{"formula": "W2OsB", "sg": "P2_12_12_1", "xc": "PBE", "ρ_calc [g/cm3]": 18.12, "cohesive energy [eV per atom]": 8.03, "total density of states (TDOS) at E_F [per eV per atom]": 0.42}
{"formula": "SrRh2B2", "sg": "I4/mmm", "xc": "PBE", "ρ_calc [g/cm3]": 6.45, "energy relative to competing phases [meV/atom]": 28, "cohesive energy [eV per atom]": 5.64, "total density of states (TDOS) at E_F [per eV per atom]": 0.16}
{"formula": "TbAgS2", "sg": "P-42_1m", "xc": "r²SCAN", "ρ_calc [g/cm3]": 6.24, "energy relative to competing phases [meV/atom]": -16}
{"formula": "LiMnPdSi", "sg": "F-43m", "xc": "r²SCAN", "ρ_calc [g/cm3]": 6.15, "cohesive energy [eV per atom]": 3.86, "total density of states (TDOS) at E_F [per eV per atom]": 0.223}
{"formula": "YCu2Si2", "sg": "I4/mmm", "xc": "r²SCAN", "ρ_calc [g/cm3]": 5.80, "energy relative to competing phases [meV/atom]": -100, "cohesive energy [eV per atom]": 4.88, "total density of states (TDOS) at E_F [per eV per atom]": 0.23}
{"formula": "Lu2FeS4", "sg": "I41/amd", "xc": "r²SCAN", "ρ_calc [g/cm3]": 5.64, "energy relative to competing phases [meV/atom]": 52, "cohesive energy [eV per atom]": 5.36}
{"formula": "Ta2WMo3P2", "sg": "Fmm2", "xc": "PBEsol", "ρ_calc [g/cm3]": 12.57, "total density of states (TDOS) at E_F [per eV per atom]": 0.36}
{"formula": "Hg3CdTe4", "sg": "Amm2", "xc": "r2SCAN+rVV10", "ρ_calc [g/cm3]": 6.94, "cohesive energy [eV per atom]": 1.89, "total density of states (TDOS) at E_F [per eV per atom]": 0.002}